Simulation summary

At the r²SCAN level, the 193Ir Mössbauer spectrum of Y2Ni15Ir2 (R-3m) shows an Ir isomer shift δ (vs. Ir metal) of 0.82 mm/s.